Computed values

Calculations on Sc₃AlN₄ in #156 with r²SCAN yield a density ρ of 4.05 g/cm3, an E_hull (compound itself excluded from the hull) of 40 meV/atom, an E_coh per atom of 6.36 eV/atom and a N(E_F) of 0.07 per eV per atom. Calculations on GaTi₃N₄ in #156 with r²SCAN yield a density ρ of 5.61 g/cm3, an E_hull (compound itself excluded from the hull) of 44 meV/atom, an E_coh per atom of 6.08 eV/atom and a N(E_F) of 0.32 per eV per atom. With r2SCAN+U, we obtain for NaCaCoF₆ in #163 a density ρ of 3.26 g/cm3. With r2SCAN+rVV10, we obtain for Al₂MoSe₄ in #2 a density ρ of 4.73 g/cm3, an E_hull (compound itself excluded from the hull) of 78 meV/atom and an E_coh per atom of 4.27 eV/atom.